r²SCANh gives B2S4Zn [I-4, tetragonal] a magnetic moment of 0.00 μB per atom.
DFT (PBE) gives B8Ce [R-3m, rhombohedral] a magnetic moment of 0.00 μB per atom.
r²SCANh predicts that CaCuSc(CN2)3 [P63] has a magnetic moment of 0.00 μB per atom.
r2SCAN meta-GGA predicts that Ag3Au2Rb2 [R-3m, rhombohedral] has a magnetic moment of 0.00 μB per atom.
DFT (PBE) predicts that Fe3Zn [Pm-3n, cubic] has a magnetic moment of 1.72 μB per atom.
HSE06 hybrid DFT gives AgKO [I4/mmm, tetragonal] a magnetic moment of 0.00 μB per atom.
r2SCAN meta-GGA predicts that Be3ZnZr2 [P6_3/mmc, hexagonal] has a magnetic moment of 0.00 μB per atom.
r2SCAN meta-GGA predicts that Lu2O6 [P6_3/mmc, hexagonal] has a magnetic moment of 0.00 μB per atom.
r2SCAN meta-GGA gives Cu2KS2Tl [P4/nmm, tetragonal] a magnetic moment of 0.00 μB per atom.
DFT (PBE) gives AsBaCs [P4/nmm, tetragonal] a magnetic moment of 0.00 μB per atom.
r2SCAN meta-GGA predicts that C3P2S4U9 [P-3m1, trigonal] (remark: the magnetic order is undecided) has a magnetic moment of 0.68 μB per atom.
r2SCAN meta-GGA predicts that CrNbO4 [Cmmm] has a magnetic moment of 0.00 μB per atom.
vdW-DF3-opt2 predicts that Bi2CuO2Br3 [P-4] has a magnetic moment of 0.00 μB per atom.
r²SCAN+U gives F8Fe3Li2 [P-1, triclinic] a magnetic moment of 0.31 μB per atom.
r²SCAN+rVV10 gives KPdI3 [P2/m] a magnetic moment of 0.00 μB per atom.
DFT (PBE) gives AsCaLi [P6_3/mmc, hexagonal] a magnetic moment of 0.00 μB per atom.
r²SCAN+U gives AlCrLi2O4 [P2/m, monoclinic] a magnetic moment of 0.00 μB per atom.
r2SCAN meta-GGA gives Pt3Si2Y [P6/mmm, hexagonal] a magnetic moment of 0.00 μB per atom.
DFT (PBEsol) predicts that Al3CdLa2 [R-3m, rhombohedral] has a magnetic moment of 0.00 μB per atom.
HSE06 hybrid DFT predicts that AuNa2RbS2 [C2/c, monoclinic] has a magnetic moment of 0.00 μB per atom.
HSE06 hybrid DFT gives monoclinic NiO3Pr (remark: 4f moments left out) a magnetic moment of 0.00 μB per atom.
r2SCAN meta-GGA predicts that Fe2Ni3O8Zn [Imm2, orthorhombic] has a magnetic moment of 0.71 μB per atom.
r²SCANh gives SrCuTeF [P4/nmm] a magnetic moment of 0.00 μB per atom.
r2SCAN meta-GGA gives Ge3Mg2Mn2Sr2 [I4mm, tetragonal] a magnetic moment of 0.00 μB per atom.
r²SCAN+rVV10 predicts that KAgBr4 [P21/c] has a magnetic moment of 0.00 μB per atom.
DFT (PBE) gives B2HfO6Sr [R-3, rhombohedral] a magnetic moment of 0.00 μB per atom.
r2SCAN meta-GGA gives β-MoSi2 [P6_422, hexagonal] a magnetic moment of 0.00 μB per atom.
r2SCAN meta-GGA predicts that Gd2S3 [I-42d, tetragonal] has a magnetic moment of 0.00 μB per atom.
r2SCAN meta-GGA gives type-I clathrate Ba4Cu3Ge20 a magnetic moment of 0.00 μB per atom.
r2SCAN meta-GGA gives Ni9Si4Th [I4_1/amd, tetragonal] a magnetic moment of 0.00 μB per atom.
r²SCAN+rVV10 predicts that ordered LiSn0.5Si0.5Se2 [I-42m, tetragonal] has a magnetic moment of 0.00 μB per atom.
r2SCAN meta-GGA gives 2H-NbS2 [P6_3/mmc, hexagonal] (remark: the magnetic order is undecided) a magnetic moment of 0.28 μB per atom.